DFT results

With PBEsol, we obtain for cubic InNb3N (Pm-3m, #221) a shear elastic modulus of 34 GPa and a tensile modulus of 96 GPa.
Calculations on trigonal HfK2Te2Cl (P-3m1, #164) with r²SCAN+rVV10 yield a shear elastic modulus of 20 GPa and a tensile modulus of 50 GPa.